First-principles data

Formula  Case  Method  Bond length from Ni to the ligand's N [Å]  Shortest bond length from Ni to water [Å]  Longest bond length from Ni to water [Å]
aqueous [Ni(C2H3N)(H2O)5]²⁺  octahedral, triplet, ligand bound by 1 N; ligand, in any protonation state: acetonitrile  B3LYP-D4/C-PCM with no outer waters  2.032  2.089  2.098